rev-vdW-DF2 predicts that atomic I adsorbed on Al-terminated D023-ZrAl3(110) has a minimum adsorbate–surface I–Al distance of 2.76 Å. vdW-DF2 gives SiH$_2$I$_2$ on clean Al(111) (associative (non-dissociative) adsorption at 0.91 nm⁻²) a shortest I-Al bond length between adsorbate and surface of 2.79 Å.